Computed values

CsKSe (110) (F-43m), film 14.2 angstroms in thickness / GGA-PBEsol / mean NN distance 3.370 Å / slab thickness d between the centres of the outermost atoms 11.96 Å / minimum interatomic distance 3.228 Å
Pb5Se2Te3 (010) (C2/m), film 6.3 angstroms in thickness / revPBE / computed bandgap 1.15 eV
Co2PtAl (I4/mmm), (100) surface, 3.6 Å film / GGA-PBEsol / DOS near E_F (about ±0.2 eV) 1.163 states/eV per atom / DOS spin polarization near E_F -37.96 % / max. atomic spin moment m_s 1.520 μB
GeSi7 (R3m), neutral germanium monovacancy (V_Ge), 32-atom host supercell / LDA / average displacement of first-nearest-neighbor atoms away from the defect site -0.197 Å / largest displacement of a host atom 0.279 Å
MgO (110) (Fm-3m), film 8.8 angstroms in thickness / PW91 / E_surf 2.16 J/m² [observed: MgO (Fm-3m): mean surface energy = 1 J/m² (298 K)]
Pt2GeSi (Pmc21) / PET-MAD-S 1.6 (machine-learned potential) / V/N 15.8 Å³/atom
Sb3GaSe4Te2 (Cm), ultrathin sheet, layer count 1 / PET-MAD-S 1.6 (machine-learned potential) (remark: doubtful: it includes the strain energy of another functional's geometry) / enthalpy of formation -0.24 eV atom⁻¹
LiPS3 (110) (C2/m), film 22.5 angstroms in thickness / PBE0@PBE / computed bandgap 3.77 eV
BiCu (11-20) (P63/mmc), film 11.1 angstroms in thickness / r²SCAN / DOS near E_F (about ±0.2 eV) 0.479 states/eV per atom
α-PbO2-type GeO2 (100) (Pbcn), film 6.5 angstroms in thickness / GGA-PBEsol / EA 6.48 eV
rutile SnO2 (001), film 9.7 angstroms in thickness / revPBE+D3(BJ) / EA 5.87 eV [observed: SnO2 (P42/mnm): electron affinity = 4.8 eV]
Mg4GeSiO8 (P3m1), neutral oxygen monovacancy (V_O) (site 4 of 4), 28-atom host supercell / revPBE+D3(BJ) / computed max. energy gap near E_F 3.059 eV / computed occupied-unoccupied gap 3.059 eV
Ge2SiN4 (P21/m), neutral nitrogen monovacancy (V_N) (site 3 of 4), 28-atom host supercell / r²SCAN / average displacement of first-nearest-neighbor atoms away from the defect site -0.076 Å / largest displacement of a host atom 0.083 Å
LuOs2Si2 (100) (I4/mmm), film 4.1 angstroms in thickness / GGA-PBEsol / WF 4.65 eV
low quartz (SiO2), (0001) slab, film 9.1 angstroms in thickness / GGA-PBE / EA 4.55 eV [observed: SiO2 (amorphous): electron affinity = 0.9 eV (300 K, approximate)]
Sb4SeTe5 (P2/m) / PET-OMat-S+D3(BJ) (machine-learned potential) (remark: without LO-TO splitting) / highest optical phonon frequency at Γ 172 cm-1